First-principles data

H-passivated Ge(111), one H per top Ge, with 2.4 nm⁻² O added by adsorption, removal of one surface atom as GeO(g), 1.25 nm^2 surface supercell; HSE06//r2SCAN+rVV10 (remark: not checked against measurements; an upper bound); minimum removal energy over the sites sampled, any ligands coming from the surface: 4.30 eV